Calculated properties

crystal	case	method	remark	result
the reaction Si3H8* → SiH3SiHSiH3* + H* on Ru/Si-terminated CsCl-type RuSi(110) precovered with 2.1 tmm per nm²	0.97 nm² cell, tmm: trimethylenemethane	harmonic transition-state theory on rev-vdW-DF2	this method missed its lab check on clean surfaces' barriers; the barrier may be far too high, as the path may not begin at the reactant's lowest pose	common logarithm of the reaction probability per surface collision from the gas phase at 300 °C, layer blocking not included 0.0
α-cristobalite SiO2(101) with 4.9 single silanols per nm²	reaction O-GaEt2* + N2H4 → O-GaEt(NHNH2)* + C2H6 (co-reactant's ligand exchange; following O-H* + GaEt3 → O-GaEt2* + C2H6; the grafted Ga is bonded to one O and one OH of the surface), 1.63 nm² cell	r2SCAN+rVV10	not checked against measurements	net energy change from isolated reactants to isolated products -0.67 eV; net energy change from isolated reactants to isolated products at the most favorable site examined -0.83 eV; energy of reaction with all products still adsorbed, relative to the isolated reactants -0.97 eV; desorption energy of the gas-phase product 0.30 eV